Computed values

AlN (P63mc), wurtzite phase, under negative hydrostatic pressure; RPBE (remark: not checked against measurements; the crystal gives way abruptly); ideal hydrostatic tensile strength (first peak of the true stress): 32.0 GPa; engineering mean linear strain at the peak stress: 13 %
Rh (Fm-3m), triaxial tension, σ_1 = σ_2 = σ_3; RPBE (remark: not checked against measurements; in r2SCAN an instability sets in before the peak); ideal hydrostatic tensile strength (first peak of the true stress): 32.4 GPa; engineering mean linear strain at the peak stress: 12 %
WSi2 (I4/mmm), C11b phase, hydrostatic tensile loading; PBEsol (remark: not checked against measurements; in r2SCAN an instability sets in before the peak); ideal hydrostatic tensile strength (first peak of the true stress): 35.7 GPa; engineering mean linear strain at the peak stress: 12 %
TaN (P-6m2), WC-type structure, in hydrostatic tension; r2SCAN (remark: not checked against measurements; in r2SCAN an instability sets in before the peak); ideal hydrostatic tensile strength (first peak of the true stress): 59.8 GPa; engineering mean linear strain at the peak stress: 16 %; ratio of the ideal strength to the triaxial modulus 3B: 0.055
AlNi (Pm-3m), triaxial tension, σ_1 = σ_2 = σ_3; RPBE (remark: not checked against measurements; in r2SCAN an instability sets in before the peak); ideal hydrostatic tensile strength (first peak of the true stress): 24.3 GPa; engineering mean linear strain at the peak stress: 14 %
MoSi2 (I4/mmm), C11b phase, hydrostatic tensile loading; PBEsol (remark: not checked against measurements); ideal hydrostatic tensile strength (first peak of the true stress): 33.5 GPa; engineering mean linear strain at the peak stress: 12 %
C (Fd-3m), in hydrostatic tension; PBEsol (remark: not checked against measurements); ideal hydrostatic tensile strength (first peak of the true stress): 84.3 GPa; engineering mean linear strain at the peak stress: 18 %
Cu (Fm-3m), triaxial tension, σ_1 = σ_2 = σ_3; RPBE (remark: not checked against measurements); ideal hydrostatic tensile strength (first peak of the true stress): 17.6 GPa; engineering mean linear strain at the peak stress: 14 %